Task: estimate the DFT (PBEsol) result for a substitutional Al impurity at the Ga site (next to 8 Ga, 2 La and 2 Sc) in La-Sc-Ga compound LaScGa6 (No. 123) (sublattice concentration 1/24).
Answer: ΔE_sub 0.19 eV

Q: What does DFT (PBEsol) give for AsSn2Te (No. 160)?
A: The c13 is 29.24 GPa, the c33 is 80.39 GPa, the c44 is 19.93 GPa, the Poisson's ratio (Voigt–Reuss–Hill average) is 0.320, the polycrystalline longitudinal sound velocity is 3.249 km/s and the isotropic aggregate VS is 1.673 km/s.